First-principles data

Sr2CaNAs [P4/mmm] was studied in LDA, where its formation energy equals -1.32 eV/atom.
Within PET-OMat-S (machine-learned potential), FeCo₃Si₂ [C2/m, No. 12] (ordering with C2/m symmetry, 41% of pairs unlike) is found to have a formation energy of -0.36 eV/atom.
Nb₄SiC₂P [P6̄m2, No. 187] was studied in PBEsol, where its formation energy equals -0.78 eV/atom.
1T-PtS₂ was studied in rev-vdW-DF2, where its formation energy equals -0.48 eV/atom. Experiment gives it a formation enthalpy of -108.8 kJ/mol.
CoPd4Ni2Cu [P4mm] was studied in PET-OMat-S (machine-learned potential), where its formation energy equals 0.00 eV/atom.
Within OFR2, Y₂Pd₃ZnSi₄ [P4̄m2, No. 115] is found to have a formation energy of -0.81 eV/atom.
Within HSE06, Ca3MgC6 [Pm] is found to have a formation energy of -0.06 eV/atom.
Te₂SbAsCl₂ [Cm, No. 8] was studied in HSE06+D3(BJ), where its formation energy equals -0.41 eV/atom.
Within BEEF-vdW, YNi₂Ga₂ [Fddd, No. 70] is found to have a formation energy of -0.51 eV/atom.
MoPtCo [Cmmm, No. 65] was studied in SevenNet-l3i5 (machine-learned potential), where its formation energy equals -0.12 eV/atom.
Y₃MoS₆ [R3̄, No. 148] was studied in PBEsol (remark: not the ground state), where its formation energy equals -1.65 eV/atom.
Within optPBE-vdW, La₄CuIn₃ [P4/mmm, No. 123] (remark: doubtful: it includes the strain energy of another functional's geometry) is found to have a formation energy of -0.44 eV/atom.